First-principles data

sphalerite-type GaN with Sc occupying 58.3% of the cation sublattice, fully relaxed, single Sc28Ga20N48 SQS; LDA (remark: not checked against measurements); E − Ewz: 132.2 meV per formula unit
zinc blende GaN with Sc on 50% of the cation sites, stress-free, one quasi-random Ga24Sc24N48 cell; LDA (remark: not checked against measurements); E − Ewz: 101.3 meV per formula unit
sphalerite-type Al0.83Sc0.17N with Lu occupying 2.08% of the cation sublattice, fully relaxed, single Al39Sc8LuN48 SQS; PBEsol (remark: not checked against measurements); E − Ewz: 71.4 meV per formula unit
sphalerite-type Ga0.75Sc0.25N with Lu occupying 2.08% of the cation sublattice, fully relaxed, single Ga35Sc12LuN48 SQS; LDA (remark: not checked against measurements); E − Ewz: 52.3 meV per formula unit
sphalerite-type GaN with Sc occupying 45.8% of the cation sublattice, fully relaxed, single Ga26Sc22N48 SQS; r²SCAN+rVV10 (remark: not checked against measurements); E − Ewz: 82.0 meV per formula unit
AlN:Ca,Si (12.5 and 12.5 cat%, respectively), layered hexagonal structure with the layers fixed flat, fully relaxed, single Al36Ca6Si6N48 SQS; r2SCAN (remark: not checked against measurements); E − Ewz: 284.1 meV per formula unit
NaCl-type AlN with 12.5% Zn and 12.5% Si substitution on the cation sublattice, fully relaxed, single Al36Zn6Si6N48 SQS; r²SCAN+rVV10 (remark: this method missed its lab check); E − Ewz: 428.9 meV per formula unit
sphalerite-type GaN with Sc occupying 20.8% of the cation sublattice, fully relaxed, single Ga38Sc10N48 SQS; r²SCAN+rVV10 (remark: not checked against measurements); E − Ewz: 43.3 meV per formula unit
lutetium-doped AlN, rocksalt phase, doping level 16.7% of cation sites, fully relaxed, single Al40Lu8N48 SQS; r²SCAN+rVV10 (remark: this method missed its lab check); E − Ewz: 314.3 meV per formula unit
NaCl-type GaN with 4.17% Ca and 4.17% Ti substitution on the cation sublattice, fully relaxed, single Ga44Ca2Ti2N48 SQS; r2SCAN (remark: the same calculation in r2SCAN+rVV10 missed its lab check); E − Ewz: 809.7 meV per formula unit
rock salt GaN with Mg on 4.17% of the cation sites and O on 4.17% of the anion sites, stress-free, one quasi-random Ga46Mg2N46O2 cell; HSE06 on r²SCAN+rVV10 geometries (remark: the same calculation in r2SCAN+rVV10 missed its lab check); E − Ewz: 876.3 meV per formula unit
hexagonal layered GaN with the atomic layers fixed flat, at zero stress; LDA (remark: not checked against measurements); E − Ewz: 487.0 meV per formula unit
Al0.67Sc0.33N:Zn (rock salt, 18.8 cation% Zn, 6.25% of N sites vacant for charge compensation), fully relaxed, single Al23Sc16Zn9N45 SQS; LDA (remark: the same calculation in r2SCAN+rVV10 missed its lab check); E − Ewz: -20.1 meV per formula unit
yttrium-doped Al0.83Sc0.17N, rocksalt phase, doping level 16.7% of cation sites, fully relaxed, single Al32Sc8Y8N48 SQS; r²SCAN+rVV10 (remark: this method missed its lab check); E − Ewz: 206.6 meV per formula unit
planar-constrained layered hexagonal phase of AlN with 4.17% of the cations replaced by Ti and 4.17% of the anions by C, fully relaxed, single Al46Ti2C2N46 SQS; HSE06 on r²SCAN+rVV10 geometries (remark: not checked against measurements); E − Ewz: 193.1 meV per formula unit
ZnO, layered hexagonal, buckling suppressed by constraint, Mg dopant on 58.3% of cation sites, fully relaxed, single Mg28Zn20O48 SQS; r2SCAN (remark: not checked against measurements); E − Ewz: -1.7 meV per formula unit
ZB Zn0.67Mg0.33O containing gallium dopants on 12.5% of cation sites and compensating cation vacancies at a site fraction of 6.25%, fully relaxed, single Zn23Mg16Ga6O48 SQS; r²SCAN+rVV10 (remark: not checked against measurements); E − Ewz: 44.1 meV per formula unit
scandium-doped GaN, rocksalt phase, doping level 16.7% of cation sites, fully relaxed, single Ga40Sc8N48 SQS; LDA (remark: the same calculation in r2SCAN+rVV10 missed its lab check); E − Ewz: 570.0 meV per formula unit
zinc blende GaN with Ca on 4.17% of the cation sites and Zr on 4.17% of the cation sites, stress-free, one quasi-random Ga44Ca2Zr2N48 cell; r2SCAN (remark: not checked against measurements); E − Ewz: 34.8 meV per formula unit
GaN:Zn,Si (25 and 25 cat%, respectively), layered hexagonal structure with the layers fixed flat, fully relaxed, single Ga24Zn12Si12N48 SQS; PBEsol (remark: not checked against measurements); E − Ewz: 457.8 meV per formula unit
GaN:Ca,Si (16.7 and 16.7 cat%, respectively), layered hexagonal structure with the layers fixed flat, fully relaxed, single Ga32Ca8Si8N48 SQS; r²SCAN+rVV10 (remark: not checked against measurements); E − Ewz: 415.6 meV per formula unit
NaCl-type GaN with 8.33% Ca and 8.33% Si substitution on the cation sublattice, fully relaxed, single Ga40Ca4Si4N48 SQS; r²SCAN+rVV10 (remark: this method missed its lab check); E − Ewz: 711.8 meV per formula unit
rock salt Al0.75Sc0.25N with Zr on 6.25% of the cation sites and compensating vacancies on 2.08% of the cation sites, stress-free, one quasi-random Al32Sc12Zr3N48 cell; HSE06 on r²SCAN+rVV10 geometries (remark: the same calculation in r2SCAN+rVV10 missed its lab check); E − Ewz: 124.9 meV per formula unit
Al0.75Sc0.25N in the zinc blende structure with zinc occupying 8.33% of the cation sites and oxygen 8.33% of the anion sites, fully relaxed, single Al32Sc12Zn4N44O4 SQS; r²SCAN+rVV10 (remark: not checked against measurements); E − Ewz: 98.0 meV per formula unit
ZB Al0.75Sc0.25N containing germanium dopants on 12.5% of cation sites and compensating cation vacancies at a site fraction of 4.17%, fully relaxed, single Al28Sc12Ge6N48 SQS; LDA (remark: not checked against measurements); E − Ewz: 89.4 meV per formula unit
rock salt AlN with Y on 50% of the cation sites, stress-free, one quasi-random Al24Y24N48 cell; PBEsol (remark: the same calculation in r2SCAN+rVV10 missed its lab check); E − Ewz: 153.5 meV per formula unit
zinc blende AlN co-doped with 16.7% Ca and 16.7% Si on the cation sites, fully relaxed, single Al32Ca8Si8N48 SQS; r2SCAN (remark: not checked against measurements); E − Ewz: 64.4 meV per formula unit
planar-constrained layered hexagonal phase of Al0.67Sc0.33N with 4.17% of the cations replaced by Mg and 4.17% of the anions by O, fully relaxed, single Al30Sc16Mg2N46O2 SQS; PBEsol (remark: not checked against measurements); E − Ewz: 32.4 meV per formula unit
rock salt Al0.67Sc0.33N with Be on 4.17% of the cation sites and O on 4.17% of the anion sites, stress-free, one quasi-random Al30Sc16Be2N46O2 cell; r²SCAN+rVV10 (remark: this method missed its lab check); E − Ewz: 115.0 meV per formula unit
zinc blende AlN co-doped with 33.3% Mg and 16.7% V on the cation sites, fully relaxed, single Al24Mg16V8N48 SQS; r2SCAN (remark: not checked against measurements); E − Ewz: 45.3 meV per formula unit
sphalerite-type AlN with B occupying 16.7% of the cation sublattice, fully relaxed, single Al40B8N48 SQS; LDA (remark: not checked against measurements); E − Ewz: 19.7 meV per formula unit
sphalerite-type ZnO with Mg occupying 8.33% of the cation sublattice, fully relaxed, single Zn44Mg4O48 SQS; HSE06 on r²SCAN+rVV10 geometries (remark: not checked against measurements); E − Ewz: 25.2 meV per formula unit